First-principles data

gas-phase dissociative ionization e⁻ + SiH2(NMe2) → SiH(NMe2) + H⁺ + 2 e⁻; PBE0-D3(BJ)//ωB97X-D3(BJ) (remark: not checked against measurements); thermodynamic threshold (T = 0 K) 15.86 eV
gas-phase dissociative ionization e⁻ + PtCp(OH) → PtCp + OH⁺ + 2 e⁻; r²SCAN-D4//ωB97X-D3(BJ) (remark: not checked against measurements); thermodynamic threshold (T = 0 K) 16.78 eV
the gas-phase dissociative ionization e⁻ + SiHClI2 → SiHClI⁺ + I + 2 e⁻; B2GP-PLYP-D3(BJ)//ωB97X-D3(BJ) (remark: not checked against measurements); thermodynamic threshold (T = 0 K) 10.55 eV
gas-phase ion-pair formation e⁻ + Ta(O)Me2 → Ta(O)Me⁺ + CH3⁻ + e⁻; r²SCAN-D4//ωB97X-D3(BJ) (remark: not checked against measurements); thermodynamic threshold (T = 0 K) 10.67 eV
gas-phase dissociative electron attachment e⁻ + BMe2(NHMe) → BMe(NHMe) + CH3⁻; PBE0-D3(BJ)//ωB97X-D3(BJ) (remark: not checked against measurements); thermodynamic threshold (T = 0 K) 4.32 eV
the gas-phase dissociative ionization e⁻ + InH2 → InH⁺ + H + 2 e⁻; PBE0-D3(BJ)//ωB97X-D3(BJ) (remark: not checked against measurements); thermodynamic threshold (T = 0 K) 9.34 eV
reaction ZrF(OH)(g) + e⁻ → Zr(OH)⁺(g) + F⁻(g) + e⁻; B2GP-PLYP-D3(BJ)//ωB97X-D3(BJ) (remark: not checked against measurements; a ground state's spin is unsure); thermodynamic threshold (T = 0 K) 9.45 eV
gas-phase dissociative ionization e⁻ + SnH2(NMe2) → SnH2⁺ (as loosely held pieces) + NMe2 + 2 e⁻; ωB97M-V//ωB97X-D3(BJ) (remark: not checked against measurements); thermodynamic threshold (T = 0 K) 9.27 eV
gas-phase ion-pair formation e⁻ + Rh(C5Me5)(CO) → Rh(CO)⁻ + C5Me5⁺ + e⁻; B2GP-PLYP-D3(BJ)//ωB97X-D3(BJ) (remark: not checked against measurements; a ground state's spin is unsure); thermodynamic threshold (T = 0 K) 8.44 eV
the gas-phase dissociative ionization e⁻ + PCl2(SMe) → PCl(SMe)⁺ + Cl + 2 e⁻; B2GP-PLYP-D3(BJ)//ωB97X-D3(BJ) (remark: not checked against measurements); thermodynamic threshold (T = 0 K) 10.70 eV
gas-phase dissociative ionization e⁻ + SiMe3(NH2) → SiMe2(NH2) + CH3⁺ + 2 e⁻; ωB97M-V//ωB97X-D3(BJ) (remark: not checked against measurements); thermodynamic threshold (T = 0 K) 13.70 eV
gas-phase dissociative ionization e⁻ + Sn(acac) → Sn⁺ + acac + 2 e⁻, acac: acetylacetonato; CCSD(T)//ωB97X-D3(BJ) (remark: not checked against measurements); thermodynamic threshold (T = 0 K) 10.68 eV
the gas-phase dissociative ionization e⁻ + SeO2(OH) → SeO2 + OH⁺ + 2 e⁻; ωB97M-V//ωB97X-D3(BJ) (remark: not checked against measurements); thermodynamic threshold (T = 0 K) 14.02 eV
gas-phase dissociative electron attachment e⁻ + CoMe2 → CoMe + CH3⁻; B2GP-PLYP-D3(BJ)//ωB97X-D3(BJ) (remark: not checked against measurements; spin-contaminated; an electronic state is unsure); thermodynamic threshold (T = 0 K) 2.49 eV
the gas-phase dissociative ionization e⁻ + AlMe3(CO) → AlMe3 + CO⁺ + 2 e⁻; B2GP-PLYP-D3(BJ)//ωB97X-D3(BJ) (remark: not checked against measurements); thermodynamic threshold (T = 0 K) 14.32 eV
process PbOF(g) + e⁻ → PbF(g) + O⁺(g) + 2e⁻; CCSD(T)//ωB97X-D3(BJ) (remark: not checked against measurements); thermodynamic threshold (T = 0 K) 16.18 eV
gas-phase dissociative attachment (e + P(SH)2 → SH + P(SH)⁻); ωB97M-V//ωB97X-D3(BJ) (remark: not checked against measurements); thermodynamic threshold (T = 0 K) 1.46 eV
the gas-phase dissociative ionization e⁻ + BH2(NH2) → BH2⁺ + NH2 + 2 e⁻; r²SCAN-D4//ωB97X-D3(BJ) (remark: not checked against measurements); thermodynamic threshold (T = 0 K) 14.33 eV
electron-induced ion-pair dissociation of gaseous Ru(CO)2(PH3) into PH3⁺ and Ru(CO)2⁻; CCSD(T)//ωB97X-D3(BJ) (remark: not checked against measurements); thermodynamic threshold (T = 0 K) 9.92 eV
gas-phase dissociative ionization e⁻ + SiH(NHtBu)2 → Si(NHtBu)2⁺ + H + 2 e⁻; PBE0-D3(BJ)//ωB97X-D3(BJ) (remark: not checked against measurements); thermodynamic threshold (T = 0 K) 8.96 eV
dissociative electron attachment to gas-phase NCl2 yielding Cl⁻ and NCl; ωB97M-V//ωB97X-D3(BJ) (remark: not checked against measurements); thermodynamic threshold (T = 0 K) -1.63 eV
gas-phase ion-pair formation e⁻ + SnMe2F → SnMeF⁺ + CH3⁻ + e⁻; ωB97M-V//ωB97X-D3(BJ) (remark: not checked against measurements); thermodynamic threshold (T = 0 K) 9.94 eV
gas-phase DEA pathway from IrF3(NH2) to the fragment anion NH2⁻ and its neutral counterpart IrF3; PBE0-D3(BJ)//ωB97X-D3(BJ) (remark: not checked against measurements); thermodynamic threshold (T = 0 K) 2.65 eV
gas-phase dissociative electron attachment e⁻ + Si(CH2Ph)F3 → SiF3⁻ + CH2Ph; r²SCAN-D4//ωB97X-D3(BJ) (remark: not checked against measurements); thermodynamic threshold (T = 0 K) 1.25 eV
dissociative ionization of gaseous AcOH by electron impact to give CH3CO + OH⁺ + 2 e⁻, parent molecule: acetic acid; PBE0-D3(BJ)//ωB97X-D3(BJ); thermodynamic threshold (T = 0 K) 17.56 eV
the gas-phase ion-pair formation e⁻ + SiCp → Si⁺ + Cp⁻ + e⁻; B2GP-PLYP-D3(BJ)//ωB97X-D3(BJ) (remark: not checked against measurements); thermodynamic threshold (T = 0 K) 9.22 eV
gas-phase dissociative ionization e⁻ + SiHEt3 → SiHEt2 + C2H5⁺ + 2 e⁻; CCSD(T)//ωB97X-D3(BJ) (remark: not checked against measurements); thermodynamic threshold (T = 0 K) 11.81 eV
the gas-phase dissociative ionization e⁻ + HfCp(OH) → HfCp + OH⁺ + 2 e⁻; B2GP-PLYP-D3(BJ)//ωB97X-D3(BJ) (remark: not checked against measurements; spin-contaminated); thermodynamic threshold (T = 0 K) 18.72 eV
the gas-phase dissociative ionization e⁻ + LaCl3(OH2) → LaCl3 + H2O⁺ + 2 e⁻; PBE0-D3(BJ)//ωB97X-D3(BJ) (remark: not checked against measurements); thermodynamic threshold (T = 0 K) 13.37 eV
gas-phase dissociative ionization e⁻ + tBuCHO → CH3C(CH2)(CH3)CHO⁺ (rearranged) + H + 2 e⁻, parent molecule: 2,2-dimethylpropanal; B2GP-PLYP-D3(BJ)//ωB97X-D3(BJ) (remark: this method's mean absolute error is over its lab check's limit); thermodynamic threshold (T = 0 K) 10.96 eV
gas-phase ion-pair formation e⁻ + Mo(allyl)3 → Mo(allyl)2⁺ + allyl⁻ + e⁻; B2GP-PLYP-D3(BJ)//ωB97X-D3(BJ) (remark: not checked against measurements); thermodynamic threshold (T = 0 K) 8.69 eV
gas-phase ion-pair formation e⁻ + GeMe(OMe)3 → Ge(OMe)3⁺ + CH3⁻ + e⁻; PBE0-D3(BJ)//ωB97X-D3(BJ) (remark: not checked against measurements); thermodynamic threshold (T = 0 K) 10.53 eV